DFT results

According to PBEsol, V₃Ti in P4/nmm has a cell volume per atom of 13.9 Å³ per atom.

At the LDA level, Ni₄Co₄N in I4/mmm (1/1 SL) shows a density of states within about 0.4 eV of the Fermi energy of 1.332 states/eV per atom, a spin polarization P close to the Fermi level of -57.89 % and a largest atomic spin magnetic moment of 1.176 μB.

At the HSE06 level, Ca₂PN₃ in Cmc2₁ shows a strong-absorption edge at α = 10 × 10⁴ cm⁻¹ of 4.562 eV, a reflectance (589 nm) of 12.36 %, a 589 nm refractive index of 2.084, an absorption index k at 589 nm of 0.000, a 193 nm refractive index of 2.502 and an absorption index k at 193 nm of 0.654.

At the rVV10 level, AlScZr in P3m1 (2/2 SL) (remark: doubtful: it includes the strain energy of another functional's geometry) shows an enthalpy of formation of -0.32 eV/atom.